Simulation summary

Q: What does DFT (r2SCAN) give for a (101)-oriented surface of orthorhombic Sn7WO16 [Immm, no. 71]?
A: The surface energy γ is 1.03 J/m².